{"formula": "CrMgRbBr6", "case": "(11-20) slab, about 10 Å thick, with chlorine in place of the outermost bromine", "xc": "hybrid DFT (HSE06)", "magnetization M [μB/atom]": 0.33}